AM05 predicts that AgPtMnGe (space group No. 216) has a density of states N(E) averaged over approximately EF ± 0.2 eV of 0.359 states/eV per atom, a Fermi velocity averaged over the Fermi surface of 5.674 10⁵ m/s, a spin polarization near EF of 1.52 % and a largest local spin magnetic moment μ_spin of 3.748 μ_B.

PBE predicts that TaWMo2Ge4Si4 (space group Imm2) (at 5 GPa) has a density of states N(E) averaged over approximately EF ± 0.4 eV of 0.286 states/eV per atom.

PBE gives Sn₂FeMn₅ (space group No. 38) a magnetization M of 1.3 μ_B/atom.

r2SCAN+rVV10 gives Mn6GaBi (space group P-6m2) (remark: doubtful: it includes the strain energy of another functional's geometry) a ΔHf of 0.2 eV per atom.